Compound	System	Method	Remark	Binding energy (positive if bound) relative to 2 separate atoms of interstitial H 8.1 Å into the Si0.5Ge0.5 (Fermi level at the VBM of Si0.5Ge0.5) [eV]
Ge vacancy with added 2 H near the interface of pseudomorphic Si0.5Ge0.5 on Si(001)	in the Si₀.₅Ge₀.₅, 3.5 Å away from interface 1	r2SCAN meta-GGA	one site in one model; a nearby site is lower; a lower state of another sort isn't counted; not checked against measurements	4.25